Simulation summary

Formula & Symmetry & Method & Remark & Total magnetic moment per atom [μ_B/atom] \\
\hline
KCo4O8 & P21/c & r²SCAN & the magnetic order is undecided & 0.23 \\